Simulation summary

HSE06 gives interstitial H near the interface of SiO2 on Si(110) (0.1 Å into the Si from interface 2, bonded to 2 Si at charge +1, bonded to 1 Si at charge -1) (remark: one site in one model; its depth differs with its charge; this method missed its lab check) a Fermi energy relative to the Si VBM at which charge states +1 and -1 are equally stable of 0.76 eV, an E$_C$ − E$_t$ (+1/-1, Si) of 0.37 eV, a Fermi level above the amorphous SiO$_2$ VBM at which charge states +1 and -1 have equal formation energy of 4.36 eV and a trap depth below the conduction band of amorphous SiO$_2$, +1/-1 transition of 3.12 eV.